First-principles data

compound & space group & system & method & remark & result \\
\hline
Sc6AlN7 & C2/m & - & SevenNet-l3i5+D3(BJ) (machine-learned potential) & - & lowest optical phonon at the zone centre (negative if imaginary) -69.58 cm⁻¹ \\
brownmillerite Ca2Al2O5 & - & Be incorporated on the Al sublattice (4-fold site), 1-in-8 replacement & DFT (LDA) & doubtful: the moment doesn't fit the electron count, so bands are partly filled on this k-mesh & net spin moment of the cell 0.775 μB; largest spin moment on one atom 0.065 μB \\
cubic perovskite BaNbO3 & Pm-3m & La substituting for Nb, 1 in 7 & DFT (r2SCAN) & - & substitution energy -0.68 eV \\
SnSiO4 & Cmmm & neutral H interstitial, 24-atom cell, from the pure elements & DFT (PBEsol) & - & formation energy 1.65 eV \\
monoclinic Ca2Ni3O8 (110) surface & No. 12 & t_film = 15.0 Å & PET-OMat-S (machine-learned potential) & - & surface energy 0.75 J/m2 \\
cubic ZrNbAl4 & No. 216 & - & revTPSS & - & density of states within about 0.4 eV of the Fermi level 0.426 states/eV per atom \\
orthorhombic Ba2Sc2O5 & No. 55 & S incorporated on the O sublattice (site 2 of 3), 1-in-20 replacement & hybrid DFT (HSE06) & doubtful & substitution energy 2.98 eV \\
TaAu2Cu & P4/mmm & - & hybrid DFT (HSE06) & - & density of states within about 0.4 eV of the Fermi level 0.447 states/eV per atom \\
monoclinic Co2Pt2Ni3 & No. 12 & - & EAM (force field) & without LO-TO splitting & highest zone-center phonon frequency 263 cm-1 \\
BaRh2Zn2 & I4/mmm & La substituting for Ba, 1 in 5 & hybrid DFT (HSE06) & - & density of states within about 0.4 eV of the Fermi level 0.221 states/eV per atom \\
tetragonal Ni2HfGe2 & No. 139 & - & hybrid DFT (HSE06) & - & density of states within about 0.2 eV of the Fermi level 0.347 states/eV per atom \\
chalcopyrite AgAlS2 & - & Bi incorporated on the S sublattice, 1-in-16 replacement & SCAN+rVV10 & - & net spin moment of the cell 0.998 μB; largest spin moment on one atom 0.259 μB \\
tetragonal Ti2CrZn (110) surface & No. 123 & t_film = 10.8 Å & DFT (r2SCAN) & - & calculated band gap 0.00 eV \\
monoclinic V9Ir & No. 12 & - & DFT (PBEsol) & - & density of states within about 0.2 eV of the Fermi level 1.152 states/eV per atom; shear modulus (Hill average) 58.71 GPa; Young's modulus (Hill average) 161.9 GPa; Poisson's ratio (Hill average) 0.379; longitudinal speed of sound in a polycrystal 5.999 km/s; transverse speed of sound in a polycrystal 2.652 km/s \\
arsenopyrite-type RhP2 (100) surface & No. 14 & t_film = 10.6 Å & HISS & - & electron affinity 5.38 eV \\
tetragonal TiNb2Mo5 & No. 139 & - & PET-MAD-S 1.6 (machine-learned potential) & - & shear modulus (Hill average) 63.48 GPa; Young's modulus (Hill average) 168.0 GPa; elastic constant C11 271.6 GPa; elastic constant C12 102.5 GPa; elastic constant C13 103.2 GPa; elastic constant C33 265.0 GPa \\